First-principles data

S6SnTa3 (P63/mcm) was studied in GGA-PBE, where its V/N equals 21.5 A^3/atom.